Calculated properties

Crystal & Space group & System & Method & Calculated bandgap energy [eV] \\
\hline
TiTaCu (100) surface & P4/nmm, #129 & 4.8 Å film & HSEsol & 0.00 \\
TiGeO4 & P21/c & - & DFT-PBEsol & 1.47 \\